| Formula | Space group | Case | Functional | Remark | Result |
|---|---|---|---|---|---|
| hydroxylated m-HfO₂(1̄11) with terminal and bridging OH coverages of 2.3 and 2.3 nm⁻² | - | F atom (bonded to C; F-C 1.36 Å; one of 4 alike) of intact adsorbed hexafluorobutadiene, surface concentration Γ = 0.76 nm⁻² | PBEsol ΔSCF on r²SCAN+rVV10 geometries | not checked against measurements; a bond of the surface opens | core-level F 1s binding-energy shift (relative to F bonded to C in gaseous C4F6, 1.35 Å from its heavy neighbour) -2.06 eV |
| gaseous AlCl2(Me-amd) | - | name: dichloro(N,N'-dimethylacetamidinato)aluminium | ωB97X-D3(BJ) | - | zero-point energy 3.715 eV |
| α-quartz SiO2 | P3221 | Hg on Si's site, net spin 1 μB at charge -1 and 0 μB at charge -2, in a metastable form at charge -2 | HSE06 hybrid DFT | such values missed their lab check | relaxation energy (charge -1, from the geometry of charge -2) 0.90 eV; Huang Rhys factor (charge -1, from the geometry of charge -2) 24; effective phonon energy (charge -1, along the -1/-2 configuration coordinate) 27 meV; relaxation energy (charge -2, from the geometry of charge -1) 0.88 eV; Huang Rhys factor (charge -2, from the geometry of charge -1) 24; effective phonon energy (charge -2, along the -1/-2 configuration coordinate) 26 meV |
| amorphous InGaZnO₄ cooled from the melt at 270 K/ps | - | Zn atom (bonded to 4 O; 4.00 Å from the defect) at interstitial H (charge -1; as a hydroxyl; nearest metals Ga at 2.2 Å, Ga at 2.3 Å, Ga at 2.6 Å, Zn at 2.7 Å and Ga at 2.8 Å) | r2SCAN meta-GGA | not checked against measurements; a learned potential made the glass; metals trap two of the electrons, and in HSE06 such forms are almost never as stable as charge +1; includes a lasting rearrangement of the glass; without the cell's charged background, about 0.2 eV higher per unit of positive charge; with the core hole its sign may differ | initial-state Zn 1s binding-energy shift (relative to its element's mean in the defect-free film) 0.19 eV; initial-state Zn 1s binding-energy shift (relative to the same atom without the defect) 0.21 eV |